r2SCAN meta-GGA gives C11b WSi₂ with Ta substituted on W sites at the (114)[11̄0] symmetric tilt grain boundary (substituting for W 0.6 Å from the boundary plane, one solute atom per 0.82 nm²) (remark: not checked against measurements) a segregation energy from a substitutional site in bulk WSi2 (negative if bound) of -0.38 eV.